{"formula": "Cl-terminated Si₀.₅Ge₀.₅(100)-(2×1) (one Cl per dimer atom)", "case": "O atom (bonded to Ru; one of 2 alike) of intact adsorbed RuO4, adsorbed at a surface density of 0.82 × 10¹⁴ per cm²", "xc": "r2SCAN ΔSCF on r2SCAN+rVV10 geometries", "remark": "its lab check passed, but had no case like this; one random arrangement of the alloy; at best metastable, as a reacted form is lower; a bond of the surface opens; less sure, as electrons probably drifted into a level that the hole pulls down", "core-level O 1s binding energy (from the vacuum level of the adsorbate-free surface, calibrated to one measured line) [eV]": 536.03}
{"formula": "bare GaN(10-10)", "case": "O atom (bonded to C) of intact adsorbed CO, coverage 1.01 per nm²", "xc": "HSE06 ΔSCF on r2SCAN+rVV10 geometries", "remark": "its lab check passed, but had no case like this", "core-level O 1s binding energy (from the vacuum level of the adsorbate-free surface, calibrated to one measured line) [eV]": 535.75}
{"formula": "clean InAs(110)", "case": "O atom (in CH3O; bonded to C, and to In of the surface) of the adsorbed product of the step MeOH → OMe* + H* (MeOH dissociates at a bond to H), adsorbed at a surface density of 0.64 × 10¹⁴ per cm²", "xc": "PBEsol ΔSCF on r2SCAN+rVV10 geometries", "remark": "its lab check passed, but had no case like this; the product may have lower forms", "core-level O 1s binding energy (from the vacuum level of the adsorbate-free surface, calibrated to one measured line) [eV]": 534.60}
{"formula": "hydroxylated (0001) slab of hexagonal La₂O₃ (OH coverage: 10.0 nm⁻²)", "case": "surface O atom (bonded to 3 La, and to Al of the adsorbate; 0.3 Å below the adsorbate-free surface's top heavy atom) beside the adsorbed product of the step O-H* + AlCl3 → O-AlCl2* + HCl, adsorbed at a surface density of 0.83 × 10¹⁴ per cm²", "xc": "r2SCAN ΔSCF on r2SCAN+rVV10 geometries", "remark": "its lab check passed, but had no case like this; one of several forms of this termination; the surface is metastable, as it has a lower form; the product may have lower forms; a little less sure, as it converged slowly", "core-level O 1s binding energy (from the vacuum level of the adsorbate-free surface, calibrated to one measured line) [eV]": 532.90}
{"formula": "hydroxylated monoclinic HfO2(001), with 7.6 bridging OH per nm²", "case": "surface O atom (bonded to H and 2 Hf, and to Al of the adsorbate; 0.1 Å above the adsorbate-free surface's top heavy atom; one of 2 alike) beside reacted AlCl3 (split into AlCl2 (on Hf and O) and Cl (on Hf)), coverage 0.95 per nm²", "xc": "HSE06 ΔSCF on r2SCAN+rVV10 geometries", "remark": "its lab check passed, but had no case like this; other products may be lower", "core-level O 1s binding energy (from the vacuum level of the adsorbate-free surface, calibrated to one measured line) [eV]": 537.46, "core-level O 1s binding-energy shift (relative to the substrate's own line) [eV]": 2.14}
{"formula": "clean (010) surface of β-Ga₂O₃", "case": "surface O atom (bonded to Ga, and to C of the adsorbate; 0.1 Å below the adsorbate-free surface's top heavy atom) beside reacted hexafluorobutadiene (split into F (on Ga) and C4F5 (on Ga and O)), adsorbed at a surface density of 0.73 × 10¹⁴ per cm²", "xc": "HSE06 ΔSCF on r2SCAN+rVV10 geometries", "remark": "its lab check passed, but had no case like this; the surface is metastable, as it has a lower form; other products may be lower", "core-level O 1s binding energy (from the vacuum level of the adsorbate-free surface, calibrated to one measured line) [eV]": 538.66, "core-level O 1s binding-energy shift (relative to the substrate's own line) [eV]": 2.37}
{"formula": "hydroxyl-terminated α-Al₂O₃(0001) at a bridging OH coverage of 15.3 nm⁻²", "case": "surface O atom (bonded to H and 2 Al, and to Mg of the adsorbate; 0.1 Å above the adsorbate-free surface's top heavy atom) beside the adsorbed product of the step O-H* + O-Mg(C5H5)* → (O)2Mg* + CpH (earlier: MgCp2 binds at O-H and loses Cp as CpH), adsorbed at a surface density of 0.73 × 10¹⁴ per cm²", "xc": "HSE06 ΔSCF on r2SCAN+rVV10 geometries", "remark": "its lab check passed, but had no case like this; the product may have lower forms", "core-level O 1s binding energy (from the vacuum level of the adsorbate-free surface, calibrated to one measured line) [eV]": 536.63, "core-level O 1s binding-energy shift (relative to the substrate's own line) [eV]": 2.47}
{"formula": "(101) face of alpha-cristobalite SiO₂ carrying 4.9 hydroxyls per square nanometre as single silanols", "case": "surface O atom (bonded to H and Si, and to Ru of the adsorbate; 0.1 Å above the adsorbate-free surface's top heavy atom) beside the adsorbed product of the step O-Ru(EtCp)* + H2O + H2O → O-Ru(OH)* + EtCpH + H2O (earlier: Ru(EtCp)(dmpd) binds at O-H and loses dmpd as Hdmpd; dmpd = 2,4-dimethylpentadienyl), adsorbed at a surface density of 0.61 × 10¹⁴ per cm²", "xc": "PBEsol ΔSCF on r2SCAN+rVV10 geometries", "remark": "its lab check passed, but had no case like this; the product may have lower forms", "core-level O 1s binding energy (from the vacuum level of the adsorbate-free surface, calibrated to one measured line) [eV]": 539.14, "core-level O 1s binding-energy shift (relative to the substrate's own line) [eV]": 1.20}
{"formula": "AlN(0001), with OH on three in four of the top Al atoms and H2O on the rest", "case": "surface O atom (bonded to H and Al, and to Hf of the adsorbate; donating an H bond to O; 0.1 Å above the adsorbate-free surface's top heavy atom) beside intact adsorbed Hf(NMe2)4, coverage 1.00 per nm²", "xc": "r2SCAN ΔSCF on r2SCAN+rVV10 geometries", "remark": "its lab check passed, but had no case like this; the slab has an unscreened polarization field; the surface is metastable, as it has a lower form; the slab's own field lowers the top's lines by roughly 0.55 eV against the substrate's; at best metastable, as a reacted form is lower", "core-level O 1s binding energy (from the vacuum level of the adsorbate-free surface, calibrated to one measured line) [eV]": 536.15}
{"formula": "surface-hydroxylated m-ZrO₂(-111) (4.5 OH_br/nm²)", "case": "O atom (bonded to H and O; donating an H bond to O) of intact adsorbed H2O2, adsorbed at a surface density of 0.75 × 10¹⁴ per cm²", "xc": "HSE06 ΔSCF on r2SCAN+rVV10 geometries", "remark": "its lab check passed, but had no case like this; at best metastable, as a reacted form is lower; a bond of the surface opens; less sure, as electrons probably drifted into a level that the hole pulls down", "core-level O 1s binding energy (from the vacuum level of the adsorbate-free surface, calibrated to one measured line) [eV]": 537.97, "core-level O 1s binding-energy shift (relative to the substrate's own line) [eV]": 3.33}
{"formula": "bare (101) surface of anatase TiO₂", "case": "surface O atom (bonded to 2 Ti, and to Si of the adsorbate; 0.1 Å above the adsorbate-free surface's top heavy atom) beside reacted SiF4 (split into F3Si (on O and Ti) and F (on Ti)), adsorbed at a surface density of 0.86 × 10¹⁴ per cm²", "xc": "HSE06 ΔSCF on r2SCAN+rVV10 geometries", "remark": "its lab check passed, but had no case like this; other products may be lower", "core-level O 1s binding energy (from the vacuum level of the adsorbate-free surface, calibrated to one measured line) [eV]": 537.17, "core-level O 1s binding-energy shift (relative to the substrate's own line) [eV]": 1.52}
{"formula": "monoclinic HfO₂(001) sandwiched between Ti₃AlC(001) electrodes", "case": "O atom (bonded to 3 Hf at 2.01 to 2.12 Å; 2.9 Å from the defect's centre; 3.4 Å into the monoclinic HfO2(001) from the electrode's outer plane) at N on O's site (1.7 Å into the monoclinic HfO2(001) from the electrode's outer plane) in a stack", "xc": "PBEsol ΔSCF on r2SCAN geometries", "remark": "atoms' shifts narrowly missed their lab check; one small model of the interface; atoms move off their sites; the stack's own moments are left out; the oxide's binding energies are probably too high", "core-level O 1s binding energy (from the Fermi level, calibrated to one measured line) [eV]": 531.24}
{"formula": "bare Si(111) reconstructed 2×2 with adatoms and rest atoms", "case": "O atom (bonded to C, and to Si of the surface; accepting an H bond from O) of intact adsorbed acetylacetone (enol), adsorbed at a surface density of 0.65 × 10¹⁴ per cm²", "xc": "r2SCAN ΔSCF on r2SCAN+rVV10 geometries", "remark": "the real surface's full reconstruction is left out; at best metastable, as a reacted form is lower", "core-level O 1s binding energy (from the vacuum level of the adsorbate-free surface, calibrated to one measured line) [eV]": 536.75}
{"formula": "adsorbate-free Cu(111)", "case": "O atom (bonded to C and Al, and to Cu of the surface; one of 2 alike) of intact adsorbed Al(OMe)3, adsorbed at a surface density of 1.14 × 10¹⁴ per cm²", "xc": "PBEsol ΔSCF on r2SCAN+rVV10 geometries", "remark": "its lab check passed, but had no case like this", "core-level O 1s binding energy (from the Fermi level, calibrated to one measured line) [eV]": 531.21}
{"formula": "monoclinic HfO₂(010) with molybdenum(110) top and bottom electrodes", "case": "added O atom (bonded to 2 Hf at 2.10 to 2.29 Å and 3 Mo at 2.19 to 2.27 Å; 1.5 Å outside the electrode's outer plane) at interstitial O (1.5 Å outside the electrode's outer plane) in a stack", "xc": "LAK ΔSCF on r2SCAN geometries", "remark": "atoms' shifts narrowly missed their lab check; one small model of the interface; the oxide's binding energies are probably too high", "core-level O 1s binding energy (from the Fermi level, calibrated to one measured line) [eV]": 531.21}
{"formula": "adsorbate-free Pd(111)", "case": "O atom (in C5O5W; bonded to C; O-C 1.14 Å) of reacted W(CO)6 (split into C5O5W (on Pd) and CO (on Pd)), adsorbed at a surface density of 0.95 × 10¹⁴ per cm²", "xc": "r2SCAN ΔSCF on r2SCAN+rVV10 geometries", "remark": "its lab check passed, but had no case like this; other products may be lower; a charge-transfer final state, so the main line may lie higher", "core-level O 1s binding energy (from the Fermi level, calibrated to one measured line) [eV]": 532.43}
{"formula": "amorphous HfO₂ film with W(110) top and bottom electrodes and 6.2 × 10¹⁴ cm⁻² of extra oxygen", "case": "O atom (bonded to 3 W at 2.06 to 2.35 Å and 1 Hf at 2.06 Å; 2.6 Å from the defect's centre; 1.4 Å outside the electrode's outer plane) at interstitial O (1.3 Å outside the electrode's outer plane) in a stack", "xc": "PBEsol ΔSCF on r2SCAN geometries", "remark": "atoms' shifts narrowly missed their lab check; one small model of the interface; the stack has a lower, rebuilt form; includes a wider rearrangement of the stack; the oxide's binding energies are probably too high", "core-level O 1s binding energy (from the Fermi level, calibrated to one measured line) [eV]": 531.49}
{"formula": "adsorbate-free Rh(111)", "case": "O atom (in C5H7CuO2; bonded to C and Cu; one of 2 alike) of the adsorbed product of the step Cu(acac)2 → Cu(acac)* + acac*, adsorbed at a surface density of 1.01 × 10¹⁴ per cm²", "xc": "RPBE ΔSCF on r2SCAN+rVV10 geometries", "remark": "its lab check passed, but had no case like this; the product may have lower forms", "core-level O 1s binding energy (from the Fermi level, calibrated to one measured line) [eV]": 530.82}
{"formula": "clean C54 TiSi₂(001) surface", "case": "O atom (bonded to C, and to Ti of the surface) of intact adsorbed COS, adsorbed at a surface density of 0.64 × 10¹⁴ per cm²", "xc": "RPBE ΔSCF on r2SCAN+rVV10 geometries", "remark": "its lab check passed, but had no case like this; the thin slab distorts; the surface is metastable, as it has a lower form; partly dissociated, with a bond stretched by over 18%", "core-level O 1s binding energy (from the Fermi level, calibrated to one measured line) [eV]": 530.84}
{"formula": "clean MgO(100)", "case": "surface O atom (bonded to 5 Mg, and to Si of the adsorbate; 0.1 Å above the adsorbate-free surface's top heavy atom) beside intact adsorbed SiH2(NEt2)2, adsorbed at a surface density of 0.57 × 10¹⁴ per cm²", "xc": "PBEsol ΔSCF on r2SCAN+rVV10 geometries", "remark": "its lab check passed, but had no case like this", "core-level O 1s binding energy (from the vacuum level of the adsorbate-free surface, calibrated to one measured line) [eV]": 535.25, "core-level O 1s binding-energy shift (relative to the substrate's own line) [eV]": 1.21}
{"formula": "hydroxyl-terminated wurtzite ZnO(0001) with bridging OH at a surface density of 5.6 nm⁻²", "case": "surface O atom (bonded to H and Zn, and to In of the adsorbate; donating an H bond to O; 0.6 Å above the adsorbate-free surface's top heavy atom) beside the adsorbed product of the step O-InEt2* + H2O → O-InEt(OH)* + C2H6 (earlier: InEt3 binds at O-H and loses Et as C2H6), adsorbed at a surface density of 0.92 × 10¹⁴ per cm²", "xc": "r2SCAN ΔSCF on r2SCAN+rVV10 geometries", "remark": "its lab check passed, but had no case like this; the slab has an unscreened polarization field; the slab's own field lowers the top's lines by roughly 0.2 eV against the substrate's; the product may have lower forms", "core-level O 1s binding energy (from the vacuum level of the adsorbate-free surface, calibrated to one measured line) [eV]": 534.50, "core-level O 1s binding-energy shift (relative to the substrate's own line) [eV]": 1.23, "initial-state part of the O 1s shift (relative to the substrate's own line) [eV]": 0.23}
{"formula": "amorphous Si₃N₄ (NH₂: 4.3 nm⁻², NH: 4.3 nm⁻²)", "case": "O atom (in a molecule with no bond to the surface; bonded to H and C; donating an H bond to N) of intact adsorbed iPrOH, adsorbed at a surface density of 0.86 × 10¹⁴ per cm²", "xc": "HSE06 ΔSCF on r2SCAN+rVV10 geometries", "remark": "its lab check passed, but had no case like this; one small patch, and a learned potential made the glass; the surface is metastable, as it has a lower form", "core-level O 1s binding energy (from the vacuum level of the adsorbate-free surface, calibrated to one measured line) [eV]": 536.19}
{"formula": "clean Cu₂O(111)", "case": "surface O atom (bonded to 3 Cu, and to Al of the adsorbate; 0.4 Å below the adsorbate-free surface's top heavy atom) beside reacted AlEt3 (split into C4H10Al (on Cu and O) and C2H5O (with O from the slab, with no bond to the surface)), adsorbed at a surface density of 0.81 × 10¹⁴ per cm²", "xc": "r2SCAN ΔSCF on r2SCAN+rVV10 geometries", "remark": "its lab check passed, but had no case like this; another termination may be more stable; the surface is metastable, as it has a lower form; other products may be lower", "core-level O 1s binding energy (from the vacuum level of the adsorbate-free surface, calibrated to one measured line) [eV]": 536.15, "core-level O 1s binding-energy shift (relative to the substrate's own line) [eV]": 0.42, "initial-state part of the O 1s shift (relative to the substrate's own line) [eV]": -0.01, "final-state (screening) part of the O 1s shift (relative to the substrate's own line) [eV]": 0.43}
{"formula": "m-HfO₂(010) with TiN(001) top and bottom electrodes", "case": "added O atom (bonded to 6 Ti at 2.18 to 2.21 Å; 4.2 Å into the electrode from the electrode's outer plane) at O on N's site (4.2 Å into the electrode from the electrode's outer plane) in a stack", "xc": "r2SCAN ΔSCF", "remark": "atoms' shifts narrowly missed their lab check; one small model of the interface; the stack has a lower, rebuilt form", "core-level O 1s binding energy (from the Fermi level, calibrated to one measured line) [eV]": 531.34}